DFT results

With scalar-relativistic ωB97M-V, we obtain for an isolated pair of neutral H and B atoms (lowest electronic state found, classical scattering by the repulsive part of the potential, by centre-of-mass energy) (remark: not checked against measurements) a momentum transfer cross-section σmt at a collision energy of 100 eV of 0.350 Å², a momentum transfer cross-section σmt at a collision energy of 300 eV of 0.108 Å² and a momentum transfer cross-section σmt at a collision energy of 1000 eV of 0.0222 Å².
Calculations on gaseous HfCp2H⁺ (singlet, cation of: bis(cyclopentadienyl)hydridohafnium) with ωB97X-D3(BJ) yield a Hirshfeld atomic charge of Hf of 0.71 e, a net charge on each Cp ligand from Hirshfeld population analysis of 0.22 e and a Hirshfeld charge q of the H atom bonded only to the central Hf of -0.15 e.
With r²SCAN+rVV10, we obtain for a free-standing (010) film of 2 cation layers cut from monoclinic (P21/c) ZrO2 (bare) (remark: not checked against measurements; it may have no barrier to the lower form; only metastable) an avg. bond length (cation layer no. 1 from the higher-vacuum-level surface) of 2.084 Å and an avg. bond length (cation layer no. 2 from the higher-vacuum-level surface) of 2.048 Å.
With r2SCAN, we obtain for the Cu_Al + B_i defect complex in Al (Fm-3m, no. 225) (108-site cell, d_pair = 3.59 Å, 3 host neighbors in common, CN(B–Al) = 6) (remark: not checked against measurements; may not be converged with the k-mesh) a binding energy Eb (positive values indicate an attractive interaction) of 0.059 eV.